Q: What does r²SCAN+rVV10 with HSE06 band edges give for the point defect Fe$_{\mathrm{Si}}$ in S1 Se1 Si1 [P2$_1$/c, No. 14]?
A: The transition level above valence band (+1/0) is 0.38 eV, the transition level below conduction band (+1/0) is 3.31 eV, the transition level above valence band (0/-1) is 1.25 eV, the transition level below conduction band (0/-1) is 2.44 eV, the transition level above valence band (-1/-2) is 3.15 eV and the transition level below conduction band (-1/-2) is 0.54 eV.

Q: What does HSE give for interstitial Ag in BaAg2S2 [P-3m1]?
A: The transition level above valence band (+1/0) is 1.95 eV and the transition level below conduction band (+1/0) is 0.01 eV.